With DFT-r2SCAN, we obtain for C substituting for Si close to the interface between SiO2 and 4H-SiC(11-20) (0.6 Å deep in the a-SiO2 layer measured from interface 2, bonded to 1 C and 3 O) (remark: one site in one model; the same calculation in HSE06 missed its lab check) an effective U for charge state +1 of -0.17 eV.